First-principles data

compound, symmetry, case, theory, remark, result
cubic TlBa2SbO6, Fm-3m, (001) in-plane biaxial strain of -1.5%, GGA-PBEsol, -, strain-induced change in total energy 5.695 meV per atom; direction-averaged in-plane stress σ_ip (positive for tension) -4.001 GPa
monoclinic Zn2CdMgO4, Pm, -, MACE-MPA-0 (machine-learned potential), -, E_f -1.74 eV atom⁻¹
Ta2Co3NiSi4, P-4m2, -, PET-OMat-S (machine-learned potential), -, lowest optical phonon frequency at Γ (imaginary shown as negative) 80.17 1/cm
rhombohedral BiInCs2I6, R3, -, GGA-PBEsol, -, V/N 47.0 Å³/atom
Sr2Zn3Al, P-6m2, "+2% biaxial strain in the (11-20) plane, other dimensions held", GGA-PBEsol, doubtful, strain-induced change in total energy 5.128 meV per atom
monoclinic ordered Sn0.5Si3.5C, Cm, (001) in-plane biaxial strain of +0.8%, GGA-PBEsol, -, mean density of states in a window of roughly ±0.2 eV centred on E_F 0.060 states/eV per atom; strain-induced change in total energy 1.427 meV per atom; direction-averaged in-plane stress σ_ip (positive for tension) 1.725 GPa
tetragonal Cr8N, P42/mnm, -, GGA-PBEsol, -, E_f -0.10 eV atom⁻¹
monoclinic Ag11Mn3, C2/m, -, PBEsol+DMFT, -, largest paramagnetic-state d-shell local moment at long times 3.843 μB; highest instantaneous on-site magnetic moment of the d electrons 3.916 μB
monoclinic Cu2NiIr, C2/m, (100) in-plane biaxial strain of +1%, r²SCAN, -, largest Ni–ligand distance in the first coordination shell 2.593 angstrom; strain perpendicular to the (100) plane -0.742 %
monoclinic InRuO4, P21/c, "under biaxial strain of +3% in the (001) plane, other dimensions fixed", HSE, -, maximum local spin moment 2.130 μB
tetragonal Pd2Ir, I4/mmm, with the lattice vectors of CoPd2, mBEEF, -, mean density of states in a window of roughly ±0.2 eV centred on E_F 1.498 states/eV per atom; mean magnitude of the group velocity on the Fermi surface 3.664 10⁵ m/s
monoclinic TaTiSe4, C2/m, -, rev-vdW-DF2, -, E_f -0.98 eV atom⁻¹
tetragonal Al2In4Sb3As3, P-4m2, with the lattice vectors of In4Ga2Sb3As3, GGA-PBEsol, -, B_0 53 GPa
Ga3Al2P4Sb, Imm2, +1.5% biaxial strain in the (001) plane, evGW0@PBEsol, -, calculated minimum vertical band gap 1.442 eV
tetragonal CuIr3Zr2Si4, P-4m2, (001) in-plane biaxial strain of +2%, GGA-PBEsol, doubtful, strain-induced change in total energy 4.235 meV per atom
orthorhombic Cu3Pd3PtFe, Pmm2, -, GGA-PBEsol, -, mean density of states in a window of roughly ±0.2 eV centred on E_F 0.581 states/eV per atom; spin polarization near the Fermi level -18.67 %; maximum local spin moment 3.172 μB
A15 Nb3Si, -, uniaxial strain ε = +0.8% along [001], AM05, -, mean density of states in a window of roughly ±0.2 eV centred on E_F 1.333 states/eV per atom
orthorhombic GaIn4P4Sb, Imm2, -, GGA-PBEsol, -, B_0 63 GPa
monoclinic ordered Ga0.4In0.6N, C2/m, -, DFT-LDA, doubtful: it includes the strain energy of another functional's geometry, E_f -0.27 eV atom⁻¹
C22H18O2, P-1, at 0.5 GPa, HSE06+D3(BJ), doubtful: the cell isn't fully relaxed, calculated minimum vertical band gap 3.213 eV; harmonic average of the effective mass of holes over crystal directions 3.782 m_0
tetragonal Cu2Cs3I, P4/mmm, -, HSE, -, E_f -0.29 eV atom⁻¹
tetragonal ordered In0.6Ga0.4As, P4/mmm, -, HSE, doubtful, mean density of states in a window of roughly ±0.2 eV centred on E_F 0.289 states/eV per atom
rhombohedral Ni3CoBaO8, R-3m, with the lattice vectors of CaCoNi3O8, HSE, -, calculated E_gap 0.00 eV
monoclinic Pb4ZnTe2Se3, Cm, -, r²SCAN, -, E_f -0.54 eV atom⁻¹